DFT results

Formula & Symmetry & Functional & Result \\
\hline
La$_{4}$BCl$_{4}$ & #12 & r²SCAN+rVV10 & La 5d electron count per atom (filled states) 2.0; lanthanum 5d band centre (filled states only, Fermi level at zero) -2.31 eV; La 4f electron count per atom (filled states) 0.1; lanthanum 4f band centre (filled states only, Fermi level at zero) -2.41 eV; B 2p electron count per atom (filled states) 2.3; boron 2p band centre (filled states only, Fermi level at zero) -1.02 eV \\
intermetallic MoMnAl$_{2}$ & #99 & r²SCAN & avg. Bader charge (Mo) -0.79 e; avg. Bader charge (Mn) -1.09 e; avg. Bader charge (Al) 0.94 e \\
Sc6Pt5 & Immm & r²SCAN & avg. Bader charge (Sc) 1.63 e; avg. Bader charge (Pt) -1.96 e \\
NaMg(SO$_{4}$)$_{2}$ & #164 & HSE & computed bandgap E$_{g}$ for a single spin orientation 8.02 eV \\
intermetallic In$_{6}$GaSn$_{5}$ & #71 & r²SCAN & avg. Bader charge (In) 0.16 e; avg. Bader charge (Ga) -0.20 e; avg. Bader charge (Sn) -0.15 e \\
NbMn3Ga2C2 & P3m1 & r²SCAN & stiffness coefficient c$_{11}$ 265 GPa; stiffness coefficient c$_{12}$ 77.1 GPa; stiffness coefficient c$_{13}$ 89.5 GPa; stiffness coefficient c$_{33}$ 280 GPa; stiffness coefficient c$_{44}$ 109 GPa; stiffness coefficient c$_{14}$ -6.4 GPa \\
intermetallic Mg$_{5}$Pd$_{4}$In & #123 & r²SCAN & Pd 4d electron count per atom (filled states) 9.7; palladium 4d band centre (filled states only, Fermi level at zero) -3.28 eV; In 5s electron count per atom (filled states) 1.4; indium 5s band centre (filled states only, Fermi level at zero) -5.49 eV; In 5p electron count per atom (filled states) 2.8; indium 5p band centre (filled states only, Fermi level at zero) -2.98 eV \\
intermetallic Ca$_{3}$Ag$_{3}$Sn & #12 & r²SCAN & ρ × λ (worst axis) 56.7 ×10⁻¹⁶ Ω m² \\
intermetallic Ba$_{5}$Eu & #65 & r²SCAN & Ba 5p electron count per atom (filled states) 6.0; barium 5p band centre (filled states only, Fermi level at zero) -14.65 eV; Eu 5d electron count per atom (filled states) 1.5; europium 5d band centre (filled states only, Fermi level at zero) -0.55 eV; Eu 4f electron count per atom (filled states) 7.0; europium 4f band centre (filled states only, Fermi level at zero) -0.48 eV \\
MnC4H4O4·4H2O & P-1 & r²SCAN+U+rVV10 & avg. spin mag. moment per Mn (own + induced) 5 μ_B \\
Sc$_{5}$As$_{2}$Te$_{2}$ & #64 & r²SCAN & avg. Bader charge (Sc) 1.42 e; avg. Bader charge (As) -1.99 e; avg. Bader charge (Te) -1.57 e \\
intermetallic NbAuZn & #129 & r²SCAN & bulk modulus B 150 GPa \\